## interstitial oxygen in amorphous indium zinc oxide (In:Zn = 5:1), at a site where it relaxes in charge state 0 to a peroxide ion, with O–In bonds of 2.19, 2.20 and 2.64 Å on one O and 2.13 and 2.29 Å on the other
r²SCAN results
remark: a learned potential made the glass; not checked against measurements, and a related check on crystals missed; a single hole may be bound too weakly; one site in one model; includes a lasting rearrangement of the glass
E$_c$ − ε(0/1-): -0.01 eV
acceptor ionization energy (0/1-): 0.95 eV